Tm-doped polar orthorhombic Hf$_{0.5}$Zr$_{0.5}$O$_2$ (Pca2₁) with Tm on 18.8% of cation sites and charge-compensating vacancies on 4.69% of O sites, fully relaxed Hf$_{13}$Zr$_{13}$Tm$_6$O$_{61}$ supercell, one special quasi-random structure / HSE06 on r²SCAN+rVV10 geometries (remark: not checked against measurements; the polar phase is strongly distorted; 4f levels left out) / theoretical band gap (counting any defect levels) 4.91 eV
transition state in the aqueous cleavage of the Si-Si bond of Si(SiH3)3-SiH3 (a cluster model of silicon) by HF with H3O⁺, 3 further explicit waters, etchant at 1 mol/L, its parts already together, direct path with no adduct; at this point: Si-F forms, Si-Si breaks and 3 H transfers / B3LYP-D4/C-PCM / Si-Si distance (bond to the leaving group) 3.319 Å / magnitude of the imaginary frequency 219 cm-1 / Si-F distance (forming bond) 1.707 Å / angle between the forming bond and the bond to the leaving group 177 degrees
gas-phase reaction Mo(MeCp)(CO)(NO) + SiF(OH)(OSiH3)2 → MoH(OSiF(OSiH3)2)(MeCp)(CO)(NO), second reactant: a molecular model of a silanol beside a fluoride; surface modeled: silica / ωB97M-V//ωB97X-D3(BJ) (remark: not checked against measurements; the path may end in a higher isomer of the product) / reaction enthalpy at 298 K -133.7 kJ/mol / Gibbs energy of reaction at 100 °C and 1 bar -48.1 kJ/mol / Gibbs energy of reaction at 200 °C and 1 bar -24.7 kJ/mol / Gibbs energy of reaction at 300 °C and 1 bar -1.4 kJ/mol / Gibbs energy of reaction at 400 °C and 1 bar 21.7 kJ/mol
2H-AlN, pair made of aluminum-site germanium and aluminum-site beryllium, charge +1, spin 1/2, about C1 symmetry, nucleus: Ge with 4 N at 1.87 to 1.88 Å, part of the defect, 3.75 Å from the atom with the most spin / HSE (remark: the isotropic part lacks core polarization) / isotropic ⁷³Ge hyperfine coupling a 0.49 MHz / axial ⁷³Ge hyperfine coupling b (A∥ = a + 2b) -0.06 MHz
the reaction Ir(EtCp)(CO)2* → Ir(cyclo[C(CHCH3)CHCHCHCH])(CO)2* + H* on Ir(111) / optB88-vdW//rev-vdW-DF2 (remark: the same calculation in rev-vdW-DF2 missed its lab check; an adsorbate's ring lies on the surface, and has nearly left its metal) / activation barrier from the adsorbed reactant 0.59 eV
rutile TiO$_2$, oxygen-site bromine / HSE (remark: the host's gap is unsure; this method missed its lab check) / transition level below conduction band (+1/0) 0.20 eV
polar orthorhombic (Pca21) HfO2 with Sr on 3.12% of the cation sites and Ta on 6.25% of the cation sites, stress-free, one quasi-random Hf29Ta2SrO64 cell, single domain, axis 1 the long one and 3 along the polarization as counted from fluorite / r²SCAN+rVV10 (remark: not checked against measurements) / elastic constant C11 391 GPa / elastic constant C22 404 GPa / elastic constant C33 388 GPa / elastic constant C23 132 GPa / elastic constant C13 116 GPa / elastic constant C12 153 GPa
α-cristobalite SiO2(101) with 4.9 single silanols per nm², reaction O-H* + SiCl4 + NH3 → O-SiCl3* + NH3·HCl (first ligand exchange), 1.63 nm² cell / r²SCAN+rVV10 / zero-point correction to the activation barrier (from the adsorbed state) -0.04 eV / zero-point correction to the transition-state energy (relative to the separated reactants) 0.05 eV / zero-point correction to the co-adsorption energy of both molecules before reaction 0.10 eV